Formula  Space group  Case  Functional  Remark  Result  experiment
AlPGeS  P3m1  lattice fixed to that of AlPSiS  rSCAN  -  harmonic average of the effective mass of holes over crystal directions 0.502 m₀  -
Ag4Cd2Sn2SOTe6  Cm  -  r2SCAN  -  first-shell ⟨d⟩ at the Cd site 2.728 Å  -
AuVF6  R-3  +2% uniaxial strain along [0001]  M05-2X  -  theoretical band gap 5.1 eV  -
CuTa₂W₅  Pm  -  HSE06  -  mean atomic volume 16 A^3/atom  -
Cd₄HfSiO₈  P2/m  -  mBJ  -  harmonic average of the effective mass of holes over crystal directions 2.977 m₀  -
Ag₂MnSeO₆  R3  parallel (FM) spin order  HSE06  -  theoretical band gap 1.7 eV  -
zinc-blende Si₀.₅Ge₀.₅  F-43m  uniaxial [001] strain of -3.6%, laterally clamped  r2SCAN  -  elastic strain energy 13.19 meV per atom; uniaxial stress (tension positive) -5.578 GPa  -
Mn₂B (dimanganese boride)  I4/mcm  uniaxial [100] strain of +3%, laterally clamped  PBEsol  -  theoretical band gap 0.0 eV  unstrained Mn2B (phase not stated): band gap = 0 eV (a metal, no gap)
ordered In₂.₅Al₀.₅N₂Sb  P3m1  -  PBEsol  -  mean atomic volume 19 A^3/atom  -
ZnAuAg3  Cm  Cm order with 100% unlike pairs  r2SCAN  doubtful: the k-mesh, or the interpolation on it, may be too coarse  lattice parameter along the a axis 8.880 Å; length of lattice vector c 6.263 Å  -
NiAu5  C2/m  -  PBEsol  -  mean atomic volume 16 A^3/atom  -
HgWF₆  R-3m  -  PBEsol  -  formation energy from the elements -2.3 eV per atom  -
CsBiTe2  R3m  -  PBEsol  doubtful  one-third of the trace of the high-frequency dielectric tensor 11.31; isotropically averaged refractive index n(λ → ∞) 3.363  -
Fe₃Cu  P6₃/mmc  -  BEEF-vdW  -  density of states within about 0.4 eV of the Fermi energy 1.109 states/eV per atom; spin polarization around the Fermi energy 0.27 %; largest atomic spin magnetic moment 1.869 Bohr magnetons  -
Pb₂TiSnO₆  Fm-3m  -  PBEsol  -  harmonic average of the effective mass of holes over crystal directions 0.525 m₀; isotropic shear modulus μ (Hill approximation) 46.56 GPa; Hill Young's modulus E_H 128.4 GPa; C11 296.8 GPa; C12 116.3 GPa  -
SrCuZnGe₂  I-4m2  -  BEEF-vdW  -  mean atomic volume 20 A^3/atom  -
delafossite LaCuO₂  -  +3% biaxial strain parallel to (11-20)  r2SCAN0  -  theoretical minimum direct band gap 5.112 eV  -
NiCu₆  C2/m  uniaxial [010] strain of +1.5%, laterally clamped  MEAM (force field)  -  elastic strain energy 1.907 meV per atom; uniaxial stress (tension positive) 3.392 GPa  -
YCr2Si2  I4/mmm  +2% biaxial strain in the (001) plane, other dimensions held  r2SCAN  -  density of states within about 0.2 eV of the Fermi energy 0.421 states/eV per atom; largest atomic spin magnetic moment 2.701 Bohr magnetons  -
MgGeO₃ (magnesium metagermanate)  R3  -2.4% biaxial strain parallel to (0001)  PBEsol  -  conduction-band effective mass 0.33 m₀  -
MnCo₂In  Fm-3m  -  optB88-vdW  -  theoretical band gap 0.0 eV  -
BaTeF₆  C2  -  r2SCAN  doubtful: it includes the strain energy of another functional's geometry  formation energy from the elements -3.0 eV per atom  -
CaZn₇O₁₂  Im-3  -  r2SCAN  -  mean atomic volume 10 A^3/atom  -
Ta₅VPt₂  P-4m2  ferromagnetically ordered  PBEsol  -  theoretical band gap 0.0 eV  -